First-principles data

| Formula | Symmetry | System | Method | Remark | Result |
|---|---|---|---|---|---|
| Al5N2As3 | Cm | - | PET-OMAD-S (machine-learned potential) | - | mean atomic volume 16.8 Å³/atom |
| SrSnPbTe3 | Imm2 | - | r2SCAN | - | electron effective mass m* 0.15 mₑ |
| CsPbCl3 | I4/mcm | - | SG4 | - | theoretical E_g^dir 2.149 eV |
| ZnCd5Se6 | P31m | - | r2SCAN | - | lattice thermal conductivity at 300 K, averaged over x, y and z 5.128 W/m-K; in-plane (⊥ c) lattice thermal conductivity at 300 K 4.949 W/m-K; κ_L,c(300 K) 5.487 W/m-K; mean κ_lat of the monoisotopic crystal at T = 300 K 5.209 W/m-K |
| La3Y2LuSb3P3 | Cm | - | r2SCAN | - | lowest zone-centre optic mode frequency (negative when imaginary) 76.77 cm-1 |
| SnGe2 | P-3m1 | (0001) plane strained biaxially by +1% | r2SCAN | - | a 4.275 angstrom; unit cell dimension c 10.34 angstrom; density ρ 5.358 g/cc; average distance from each atom to its closest neighbor 2.519 angstrom; min. Ge–1NN distance 2.463 angstrom; d_max from Ge to its first coordination shell 2.633 angstrom |
| AlBN2 | Pm | -1% strain applied along the [100] axis | r²SCAN+rVV10 | without LO-TO splitting | maximum zone-center phonon frequency (no LO-TO splitting) 1425 cm-1 |
| Ca2InO3Cl | P4/nmm | - | PBEsol | - | lowest zone-centre optic mode frequency (negative when imaginary) -158.8 cm-1; relative permittivity ε_r (electronic contribution, averaged over directions) 3.967; directionally averaged long-wavelength refractive index 1.992 |